First-principles data

r²SCAN run on GeSiON2 in Cm finished: highest polar longitudinal frequency = 1135 cm-1
r²SCAN run on LaP5 in P21/m, T/K = 600 finished: lattice thermal conductivity (a) = 1.4 W/(m K), lattice thermal conductivity (b) = 1.8 W/(m K), lattice thermal conductivity (c) = 0.89 W/(m K)
r²SCAN run on Mg2Pb in Fm-3m finished: electronic permittivity = 18.8, ionic permittivity = 6.77, refractive index = 4.34, birefringence = 0.000, reflectance below the gap = 0.391, electronic polarisability = 16.3 Å³ per formula unit
HSE06 + spin-orbit coupling run on LiCa4B3N6 in Im-3m, electrons finished: Seebeck coefficient at 600 K (doping 1e+18 per cm³) = -468 μV/K, Seebeck coefficient at 600 K (doping 1e+19 per cm³) = -274 μV/K, Seebeck coefficient at 600 K (doping 1e+20 per cm³) = -107 μV/K
r²SCAN run on O4STe in Cc finished: mean phonon frequency (Te) = 170 cm-1, mean phonon frequency (S) = 472 cm-1, mean phonon frequency (O) = 423 cm-1
HSE06 + spin-orbit coupling run on ordered SnSe0.25S0.75 in Pm, conduction-band electrons finished: Seebeck coefficient at 600 K (doping 1e+18 per cm³) = -485 μV/K, Seebeck coefficient at 600 K (doping 1e+19 per cm³) = -292 μV/K, Seebeck coefficient at 600 K (doping 1e+20 per cm³) = -138 μV/K, Seebeck coefficient at 600 K (doping 1e+21 per cm³) = -78 μV/K
r²SCAN run on HoCoC in P42/mmc finished: formation energy = -0.41 eV/atom
r²SCAN+rVV10 run on AlCuSe4Sn in I-4, T/K = 600 finished: lattice thermal conductivity (a) = 2.1 W/(m K), lattice thermal conductivity (b) = 2.1 W/(m K), lattice thermal conductivity (c) = 2.7 W/(m K)
r²SCAN run on Ga2S2Se in Cc finished: highest polar longitudinal frequency = 422 cm-1
r²SCAN+U run on AlCrIn2O6 in R3, T/K = 600 finished: cubic forces at classical thermal displacements percent of harmonic = 19, four phonon percent of heat carrying phonons scattering = 6, tunnelling percent of conductivity = 9
r²SCAN run on Ba3Al2Si2 in Immm finished: phonon energy below which half of the resistivity at 77 K lies = 11 meV
r²SCAN run on BiRhSe in P213 finished: isochoric specific heat at 298 K = 0.182 J/(g K)
r²SCAN run on Gd4Al4O11 in Pm finished: magnetic moment = 0.00 μB/atom
r²SCAN + spin-orbit coupling run on OsSi2 in C2/m (remark: The undoped crystal's own electrons and holes change the coefficient by 10 μV/K or more up to 10²⁰ per cm³ at 300 K, up to 10²⁰ at 600 K and up to 10²¹ at 900 K, and the second set's often at heavier doping and lower temperature too. Those values hang on the overlap, and on giving electrons and holes the same relaxation time. HSE06 gives these bands a gap of 0.24 eV) finished: undoped conductivity over relaxation time (300 K) = 16 ×10¹⁸ per Ω m s, undoped conductivity over relaxation time (600 K) = 23 ×10¹⁸ per Ω m s, undoped conductivity over relaxation time (900 K) = 30 ×10¹⁸ per Ω m s
r²SCAN run on Mg3ZnS4 in P-43m finished: largest shear thickness coupling k2 = 3.4 %, largest clamped film e31f = 0.27 C/m², largest harvesting figure = 1.2 GPa
r²SCAN run on orthorhombic AgGaS2 finished: refractive indices for light polarised (along a) = 2.452, refractive indices for light polarised (along b) = 2.473, refractive indices for light polarised (along c) = 2.505 [experimental value: AgGaS2 (I-42d): refractive index 2.3012 (at 10000 nm, along c); AgGaS2 (tetragonal (-42m), I-42d): refractive index 2.553 (at 633 nm, in the basal plane)]